bare Au(111) following chlorine adsorption, 3.4 × 10¹⁴ cm⁻² Cl added, reaction Cl(g) → Cl(surface), 0.87 nm² surface cell / RPBE//r²SCAN+rVV10 (remark: r2SCAN+rVV10 missed its lab check) / avg. reaction energy, zero to current coverage: -1.82 eV
layered hexagonal (held flat) AlN with B on 4.17% of the cation sites and Y on 4.17% of the cation sites, stress-free, one quasi-random Al44B2Y2N48 cell / DFT (PBEsol) (remark: not checked against measurements) / energy relative to the wurtzite phase: 225.7 meV per formula unit
rhombohedral lanthanum aluminium oxide in No. 167, Ni_Al, M_tot = 1 μ_B at q = 0, M_tot = 2 μ_B at q = -1 / DD-r²SCAN / E(0/-) - E_VBM: 1.73 eV / E_CBM - E(0/-): 4.51 eV
GaAlSb2 in P-4m2, P on Al's site, an ordered alloy / r²SCAN+rVV10 with HSE06 band edges (remark: spin-orbit coupling matters here, and is left out) / E(2+/+) - E_VBM: 0.34 eV / E_CBM - E(2+/+): 0.76 eV / E(+/0) - E_VBM: 0.72 eV / E_CBM - E(+/0): 0.38 eV
titanium aluminum nitride Ti2AlN in No. 194, Sn_i / PBEsol on r²SCAN geometries (remark: not checked against measurements; it pushes an atom of Al off its site) / Sn defect formation energy (reference: elemental bulk Sn): 2.20 eV
reaction Rh(EtCp)(cod)* + O* → Rh(cod)* + cyclo[C(CH2CH3)CH(O)CHCHCH]* on Rh(100), cod: 1,5-cyclooctadiene / r²SCAN+rVV10//rev-vdW-DF2 (remark: this method puts whole depositions too far uphill; an adsorbed state has a lower form, perhaps behind a barrier) / ΔE of reaction with adsorbates at infinite separation: -1.95 eV
ZnO in P63mc, wurtzite structure, in tension along [10-11], other stresses relaxed / DFT (r2SCAN) / deformation energy ΔE at 1% strain in tension: 0.4 meV per atom / deformation energy ΔE at 2.5% strain in tension: 2.6 meV per atom / deformation energy ΔE at 5% strain in tension: 10.5 meV per atom / deformation energy ΔE at 7.5% strain in tension: 23.7 meV per atom / deformation energy ΔE at 10% strain in tension: 42.3 meV per atom / deformation energy ΔE at 12.5% strain in tension: 66.4 meV per atom
gas-phase dissociative ionization e⁻ + Ti(GeH3)(NMe2)3 → Ti(GeH3)(NMe2)2 + NMe2⁺ (rearranged) + 2 e⁻ / PBE0-D3(BJ)//ωB97X-D3(BJ) (remark: not checked against measurements) / thermochemical threshold Eth(0 K): 9.34 eV
Ru in P63/mmc, free-standing 2.99 nm thick (0001) film, 14 atomic layers, with 7.9 F atoms/nm² adsorbed in an ordered layer on the top face, 300 K, current along [11-20], by projection on atomic spheres / DFT (r2SCAN) / fraction of the ballistic conductance carried by layer 12 from the top: 6.8 % / fraction of the ballistic conductance carried by layer 13 from the top: 6.5 % / fraction of the ballistic conductance carried by layer 14 from the top: 9.5 %
PtAl2 in Fm-3m, Bi migration by the vacancy mechanism, on Al's site, paired with a vacancy of Al / optB86b-vdW on r²SCAN geometries (remark: the same calculation in r2SCAN missed its lab check) / Q at fixed vacancy concentration: 0.45 eV
interstitial carbon just below the aluminum-terminated (110) surface of Al3Ta, 1.4 × 10¹⁴ C atoms/cm², most stable position in the 2.15–5 Å depth range / rev-vdW-DF2 / smallest of the three carbon vibration frequencies in the rigid-lattice approximation: 438 cm^-1 / frequency ν of the second stiffest of the three localized C modes with the host held fixed: 674 cm^-1 / vibrational wavenumber of C in the frozen host (highest of its three modes): 754 cm^-1
hydroxylated anatase-phase TiO2 (001), terminal OH site density 4.7 per nm², reaction OH* + NH3 → NH2* + H2O (surface group's replacement), 1.28 nm² surface cell / r²SCAN+rVV10 / zero-point energy correction to the activation energy from the adsorbed state: -0.08 eV / zero-point correction to ETS, with the separated reactants as the zero of energy: 0.06 eV / ZPE correction to the adsorption energy of the unreacted adsorbed state: 0.13 eV / zero-point vibrational contribution to the energy of reaction, from isolated reactants to isolated products: -0.04 eV
rearranged form of amorphous HfO2 with F, then modified (added HF: 1.7 per nm²), recoil ejection of HfF from the surface, single trajectory, 12.23 eV kick to the whole HfF group along the outward normal (4 Hf-F and 1 Hf-O surface bonds, Hf 1.84 Å below the topmost atom), 1.19 nm² surface cell at 0 K / r²SCAN molecular dynamics (remark: may be off, as the trajectory didn't conserve energy well; a learned potential made the glass) / increase in potential energy at t = 16.3 fs: 1.77 eV / increase in potential energy at t = 32.8 fs: 3.97 eV / increase in potential energy at t = 56.8 fs: 4.65 eV / increase in potential energy at t = 92.8 fs: 5.05 eV / increase in potential energy at t = 127.3 fs: 6.63 eV / increase in potential energy at t = 157.3 fs: 5.84 eV
amorphous indium zinc oxide with an atomic In:Zn ratio of 2:1, O atom (bonded to 3 In and 2 Zn; 3.61 Å from the defect) at interstitial H (charge -1; as H on metal; nearest metals In at 1.8 Å, Zn at 2.2 Å, Zn at 2.5 Å, In at 2.7 Å and In at 3.0 Å) / LAK on r²SCAN geometries (remark: such values missed their lab check; a learned potential made the glass; usually not the lowest form at this charge; includes a lasting rearrangement of the glass) / nuclear quadrupole coupling constant C_Q of ¹⁷O: 3.48 MHz
amorphous InGaZnO_x (In/Ga/Zn molar ratio 2/3/1), O atom (bonded to 1 In, 2 Ga and 1 Zn; to 1 In, 1 Ga and 1 Zn without the defect; 3.75 Å from the defect) at interstitial H (charge -1; as a hydroxyl; nearest metals Ga at 2.6 Å, Ga at 2.6 Å, Ga at 2.8 Å, Ga at 3.4 Å and Zn at 3.4 Å) / DFT (r2SCAN) (remark: not checked against measurements; a learned potential made the glass; it may ionize in a larger cell; metals trap two of the electrons, and in HSE06 such forms are almost never as stable as charge +1; without the cell's charged background, about 0.2 eV higher per unit of positive charge; with the core hole its sign may differ) / initial-state oxygen 1s core-electron binding energy minus its mean value in the film without defects: 0.30 eV / initial-state O 1s core-level shift (CLS) from the same atom's binding energy in the pristine structure: 0.47 eV
gaseous IrCp(PH3), name: (cyclopentadienyl)(phosphine)iridium / binary-encounter-Bethe (BEB) theory on G0W0 levels//ωB97X-D3(BJ) (remark: not checked against measurements) / total ionization cross section at an incident electron energy of 8 eV: 0.624 Å² / total ionization cross section at an incident electron energy of 10 eV: 2.31 Å² / total ionization cross section at an incident electron energy of 12 eV: 4.31 Å² / total ionization cross section at an incident electron energy of 15 eV: 7.65 Å² / total ionization cross section at an incident electron energy of 20 eV: 13.3 Å² / total ionization cross section at an incident electron energy of 30 eV: 20.7 Å²
AlN, layered hexagonal, buckling suppressed by constraint, cation-site dopants Mg (16.7%) and Zr (16.7%), lattice-matched in plane to wurtzite (0001), biaxially strained by 0%, one SQS supercell (Al32Mg8Zr8N48) / r²SCAN+rVV10 / N effective coordination number: 3.6 / mean bond length around N: 1.895 angstrom
CH3NHCH adsorbed on Co/Si-terminated CoSi2(110) / rev-vdW-DF2 / nearest-neighbour C_ads–Si_surf distance: 1.87 angstrom / nearest-neighbour C_ads–Co_surf distance: 2.00 angstrom / nearest-neighbour N_ads–Co_surf distance: 2.06 angstrom / carbon–hydrogen bond length in the adsorbate: 1.10 angstrom / largest C-N bond length inside the adsorbate: 1.47 angstrom / nitrogen–hydrogen bond length in the adsorbate: 1.03 angstrom
alpha-Al2O3 in R-3c, Ge on Al's site next to Y on Al's site, in its lowest form at each charge / hybrid DFT (HSE06) (remark: its two charges lie on unlike sites or axes; not checked against measurements) / ε(+1/-1) − E_VBM at ΔV/V = -1.5% (hydrostatic): 5.806 eV / ε(+1/-1) − E_VBM at ΔV/V = +1.5% (hydrostatic): 5.552 eV / Fermi level above EV at which the stable charge state changes between +1 and -1, with -2% biaxial strain in the (001) plane: 5.981 eV / Fermi level above EV at which the stable charge state changes between +1 and -1, with +2% biaxial strain in the (001) plane: 5.168 eV / ε(+1/-1) − E_VBM for the lowest-energy orientation under [100] uniaxial stress at -1% strain: 5.722 eV / ε(+1/-1) − E_VBM for the lowest-energy orientation under [100] uniaxial stress at +1% strain: 5.580 eV
amorphous indium gallium oxide with an atomic In:Ga ratio of 3:1, In atom (bonded to 5 O and 2 H; to 6 O without the defect; 2.31 Å from the defect) at an O vacancy holding two H (charge 0; as two H on metals; the missing O was bonded to 2 In and 2 Ga; nearest metals Ga at 1.8 Å, In at 2.3 Å, Ga at 2.5 Å, In at 2.6 Å and Ga at 3.5 Å) / HSE06 on r²SCAN geometries (remark: such values missed their lab check, which had only other elements; a learned potential made the glass) / ¹¹⁵In quadrupole coupling C_Q (eQV_zz/h): -237 MHz
gaseous CH2CHNCCH2, N2 bath gas at 100 Pa, reactant at 10 Pa / unimolecular rate theory on ωB97M-V//PBE0-D3(BJ) (remark: this method missed its lab check on main-group rates; faster routes may be missing) / log10 of an upper bound on the total one-step unimolecular decomposition rate in s⁻¹ at 100 °C: -20.9 / log10 of an upper bound on the total one-step unimolecular decomposition rate in s⁻¹ at 200 °C: -12.7 / log10 of an upper bound on the total one-step unimolecular decomposition rate in s⁻¹ at 300 °C: -7.5 / log10 of an upper bound on the total one-step unimolecular decomposition rate in s⁻¹ at 400 °C: -4.0 / temperature at which the maximum estimate of the total one-step unimolecular dissociation rate reaches 0.01 s⁻¹: 480 °C
α-AlF3(01-12) at its sixfold site, reaction Al(acac)* + F* + Sn(acac)2(g) → Al(acac)2* + SnF(acac)(g) at a top Al atom (originally bonded to 6 F), 1.92 nm² cell / rev-vdW-DF2//r²SCAN+rVV10 (remark: not checked against measurements; a state may be metastable) / reaction energy of the ligand's uptake: -0.16 eV
amorphous In-Ga-Zn oxide (In:Ga:Zn = 3:1:1), Zn atom (bonded to 4 O; 3.38 Å from the defect) at an O vacancy (charge +2; the missing O was bonded to 2 In and 1 Ga; nearest metals Ga at 1.7 Å, In at 2.1 Å, In at 2.3 Å, In at 3.2 Å and Ga at 3.3 Å) / HSE06 on r²SCAN geometries (remark: such values missed their lab check; a learned potential made the glass) / ⁶⁷Zn quadrupole coupling C_Q (eQV_zz/h): 22.5 MHz
H-saturated Si(100)-(2×1) dimer surface, one H per dimer atom, reaction Si-H* + Cu(acac)2 → Si-Cu(acac)* + Hacac (ligand exchange on a hydrogen-ended surface), 1.18 nm² surface cell / r²SCAN+rVV10 (remark: crowded by its periodic images) / zero-point energy correction to the activation energy from the adsorbed state: -0.08 eV / zero-point correction to ETS, with the separated reactants as the zero of energy: -0.09 eV
bare In0.5Ga0.5As(110) surface, O atom (bonded to O, and to As of the surface) of intact adsorbed O2, coverage = 0.69/nm2 / r²SCAN+rVV10 (remark: the alloy is an ordered stand-in; a bond of the surface opens) / O–O bond length: 1.50 angstrom / interatomic distance of the O-As bond (adsorbate to substrate): 1.86 angstrom / height along the surface normal, measured from the adsorbate-free slab's topmost heavy atom: 0.1 angstrom
cubic BN (F-43m) with Ge on 1.56% of the B sites (1.3×10²¹ cm⁻³), periodic array of neutral dopants, at the undoped r2SCAN lattice, no spin-orbit coupling / HSE06 on r²SCAN geometries (remark: not checked against measurements) / Fermi energy above the conduction band edge for jellium doping of the pure host to the same electron density: 0.505 eV
Ge4Se3S in P-1, Sc on Ge's site, an ordered alloy, on the 2i site with 1 S + 2 Se neighbours at a mean 2.53 Å / hybrid DFT (HSE06) / closest scandium–sulfur distance, charge state +1: 2.50 angstrom / off-centre displacement of the Sc atom at charge +1: 0.32 angstrom / closest scandium–sulfur distance, charge state 0: 2.54 angstrom / off-centre displacement of the Sc atom at charge 0: 0.38 angstrom
beta-trisilicon tetranitride, H_i-V_Si complex, M_tot = 1 μ_B at q = 0, M_tot = 0 μ_B at q = -1 / DD-r²SCAN / E(0/-) - E_VBM: 1.72 eV / E_CBM - E(0/-): 5.24 eV
Nb-doped Σ3 (112)[1-10] symmetric tilt grain boundary of fcc Cu, substituted for Cu where the boundary is most open, one solute atom per 0.63 nm² of grain boundary / DFT (r2SCAN) (remark: this method missed its lab check) / segregation energy ΔE_seg from a bulk Cu substitutional site (negative if bound): -0.31 eV
As dangling bond (backed by two Ga and one As) with added OH near the interface of Al2O3 on As-terminated GaAs(001), 1.2 Å into GaAs from its As-terminated (001) underside, which forms interface 2 with Al2O3 / DFT (r2SCAN) (remark: one site in one model; shallow levels aren't counted; a lower structure may be missing; the passivant doesn't stay bonded at the defect; the defect moves or rebonds away from this site; its depth differs with its charge) / equilibrium defect charge state across the full band gap of GaAs: -2 e
ferroelectric lithium metaniobate, Sc_Nb / hybrid DFT (HSE06) (remark: this charge state isn't settled) / closest scandium–oxygen distance, charge state +4: 1.91 angstrom / off-centre displacement of the Sc atom at charge +4: 0.56 angstrom / closest scandium–oxygen distance, charge state +2: 1.95 angstrom / off-centre displacement of the Sc atom at charge +2: 0.32 angstrom / closest scandium–oxygen distance, charge state +1: 1.95 angstrom / off-centre displacement of the Sc atom at charge +1: 0.58 angstrom
amorphous indium zinc oxide with an atomic In:Zn ratio of 1:5, O atom (neighbours Zn at 1.96 Å (which has 4 O), Zn at 2.00 Å (5 O), In at 2.16 Å (6 O), In at 2.18 Å (6 O)), defect-free, melt-quenched sample 1, broadened by 1 eV, energy scale aligned to the experimental peak of ZnO / r²SCAN with a full core hole (remark: such values missed their lab check; a learned potential made the glass) / E_onset (O K-edge, σ = 0.25 Mb): 531.71 eV / center of gravity of the O K-edge absorption from 528 to 548 eV: 538.69 eV / O K-edge XANES peak energy (peak 1 of 2): 534.0 eV / energy of the 2nd of 2 peaks in the O K-edge XANES: 539.0 eV